compound & space group & system & functional & remark & surface formation energy [J/m^2] \\
\hline
NiAu2Zn2(001) surface & C2/m, monoclinic & 10.6 Å thick layer & SevenNet-l3i5 (machine-learned potential) & - & 0.8 \\
MgLu2TiO6(11-20) surface & R-3, rhombohedral & 10.9 Å thick layer & GGA-PBEsol & - & 1.1 \\
Ti2VMo2(0001) surface & R-3m, rhombohedral & 13.5 Å thick layer & MACE-MPA-0 (machine-learned potential) & - & 2.3 \\
Pt4AgZn5 & P4/mmm & (101) surface, 8.4 Å film & MS-PBEl & doubtful: it includes the strain energy of another functional's geometry & 1.6 \\
ScAgGe(11-20) surface & P-6m2, hexagonal & 10.8 Å thick layer & PET-OMAD-S (machine-learned potential) & - & 1.4 \\
PtNi4CuAl4 & Amm2 & (010) surface, 7.6 Å film & PET-OMat-S (machine-learned potential) & - & 1.7 \\
Ta6Mo5Co & Immm & (001) surface, 6.7 Å film & r²SCAN & - & 3.0 \\
V2Pt(001) surface & Fmmm, orthorhombic & 17.6 Å thick layer & optB88-vdW & doubtful: it includes the strain energy of another functional's geometry & 3.5 \\